{"formula": "LiNCO", "sg": "R3m, no. 160", "xc": "r2SCAN", "volume [Å3/atom]": 10.8}
{"formula": "KLaTi2O6", "sg": "Amm2, no. 38", "xc": "PBEsol", "volume [Å3/atom]": 11.8}